First-principles data

## trigonal SrYAu2Zn2(11-20) slab (No. 164), slab thickness = 4.5 Å
HSEsol results
remark: doubtful
density of states within about 0.2 eV of the Fermi level: 0.705 states/eV per atom

## monoclinic ScSbO4 (No. 15), neutral antimony-site vacancy (V_Sb), 24 atoms/cell
mTASK results
calculated widest gap near the Fermi level: 2.188 eV
calculated gap between filled and empty levels: 0.000 eV